Computed values

trigonal ordered Mg0.5Zn0.5PdAl [P-3m1] by r²SCAN => ⟨V_Bader⟩(Mg) 5.3 Å³, ⟨V_Bader⟩(Pd) 25.0 Å³, ⟨V_Bader⟩(Zn) 16.4 Å³, ⟨V_Bader⟩(Al) 8.7 Å³
rhombohedral Ge3Te5Y8 [R-3m] by r2SCAN+rVV10 => ⟨V_Bader⟩(Y) 16.7 Å³, ⟨V_Bader⟩(Ge) 36.0 Å³, ⟨V_Bader⟩(Te) 40.6 Å³
DyCuSi [P63/mmc] by r²SCAN => ⟨V_Bader⟩(Dy) 16.4 Å³, ⟨V_Bader⟩(Cu) 16.6 Å³, ⟨V_Bader⟩(Si) 22.2 Å³
hexagonal Cl3Gd3O6W [P6_3/m] by r²SCAN => ⟨V_Bader⟩(Gd) 14.3 Å³, ⟨V_Bader⟩(W) 8.8 Å³, ⟨V_Bader⟩(O) 11.5 Å³, ⟨V_Bader⟩(Cl) 23.4 Å³